Computed values

r2SCAN run on amorphous InGaZnO4 of low density (5.53 g/cm³), O atom (bonded to 1 In and 2 Ga; 2.75 Å from the defect) at an O vacancy holding one H (charge -1; as H on metal; the missing O was bonded to 2 In and 1 Ga; nearest metals In at 1.9 Å, Ga at 1.9 Å, In at 2.1 Å, Zn at 3.9 Å and Zn at 3.9 Å) (remark: such values missed their lab check; a learned potential made the glass; metals trap two of the electrons, and in HSE06 such forms are almost never as stable as charge +1) finished: electric quadrupole coupling constant C_Q of the O-17 nucleus = 4.31 MHz, electric field gradient asymmetry parameter = 0.80